First-principles data

We ran r2SCAN meta-GGA on Fe7Ga3 intermetallic (C2/m, monoclinic) and found that its maximum on-site magnetic moment is 2.72 Bohr magnetons, its spontaneous magnetization is 1.67 T, its magnitude of the spin polarization at the Fermi level is 20 % and its energy of the lowest non-ferromagnetic order relative to the ferromagnetic state is 46 meV per magnetic atom. We ran r2SCAN meta-GGA on Fe3Ir5 (Cmmm) and found that its maximum on-site magnetic moment is 3.24 Bohr magnetons, its spontaneous magnetization is 0.00 T, its magnitude of the spin polarization at the Fermi level is 0.00 % and its energy of the lowest non-ferromagnetic order relative to the ferromagnetic state is -130 meV per magnetic atom.